r2SCAN+rVV10 predicts that the reaction N-Ta(NMe2)4* + NH3 → N-Ta(NH2)(NMe2)3* + HNMe2 (co-reactant's ligand exchange; following N-H* + Ta(NMe2)5 → N-Ta(NMe2)4* + HNMe2; the grafted Ta is bonded to one NH of the surface) on β-Si3N4(0001) with 6.0 surface NH2 and 6.0 surface NH species per square nanometre (lateral cell area of 1.50 nm²) has a Bader charge of reacting Ta (TS) of 2.73 e and a Bader charge of reacting H (TS) of 0.49 e. r2SCAN+rVV10 predicts that the reaction C2H3O2* + H2 → AcOH + H* at a full inhibitor layer of acetic acid (bound by AcOH + OH* → C2H3O2* + H2O; 3.9 per nm²) on amorphous Ta2O5 surface with an OH density of 4.7 nm⁻² (slab cell with a surface area of 1.27 nm²) (remark: one patch of a glass that a learned potential made; the reference surface relaxed to a lower form; the slab has a lower form) has a q_Bader of the reacting Ta atom at the transition state of 2.98 e and a q_Bader of the reacting C atom at the transition state of 1.65 e.